hexagonal BN, -1% uniaxial strain along [1-100] | vdW-DF-cx (remark: doubtful) | reciprocal of the direction-averaged inverse hole effective mass: 0.919 mₑ
Si2CN4 (Aea2, No. 41), +2% biaxial strain in the (001) plane | GFN1-xTB (tight binding) (remark: doubtful) | reciprocal of the direction-averaged inverse hole effective mass: 2.470 mₑ
Pb3ZnSe4 (R-3m, No. 166) | PBE (remark: doubtful: the gap is so narrow that the bands may be inverted) | reciprocal of the direction-averaged inverse hole effective mass: 0.126 mₑ
Ga3AlN4 (Amm2, No. 38), +2% uniaxial strain along [010], other dimensions held | PBEsol | reciprocal of the direction-averaged inverse hole effective mass: 0.436 mₑ | E_strain: 4.866 meV atom⁻¹ | uniaxial stress (tension positive): 7.059 GPa
Mo4SSe7 (Pm), -1.5% biaxial strain in the (001) plane | LDA | reciprocal of the direction-averaged inverse hole effective mass: 1.035 mₑ
matlockite-type BaFCl | r2SCAN+D4 | reciprocal of the direction-averaged inverse hole effective mass: 1.577 mₑ
Mg2ZnO3 (C2/m), -3% biaxial strain in the (010) plane, other dimensions held | PBE | reciprocal of the direction-averaged inverse hole effective mass: 1.329 mₑ | E_strain: 23.40 meV atom⁻¹ | average of the two in-plane principal stresses (tension taken as positive): -13.29 GPa
Sc2O3 (Ia-3), on the lattice of In2O3 | LDA | reciprocal of the direction-averaged inverse hole effective mass: 1.452 mₑ
InVO4 (I41/a, No. 88), +0.75% uniaxial strain along [110] | PBEsol (remark: doubtful) | reciprocal of the direction-averaged inverse hole effective mass: 1.896 mₑ
InAlPAs (Pmm2, No. 25), -2% uniaxial strain along [100] | PBE | reciprocal of the direction-averaged inverse hole effective mass: 0.190 mₑ
MgZrO3 (Pm-3m) | PW91 (remark: doubtful) | reciprocal of the direction-averaged inverse hole effective mass: 1.607 mₑ
CdPTe3 (C2/m, No. 12), -2.25% uniaxial strain along [100], other dimensions held | PBE+D3(BJ) (remark: doubtful: the gap is so narrow that the bands may be inverted) | reciprocal of the direction-averaged inverse hole effective mass: 0.378 mₑ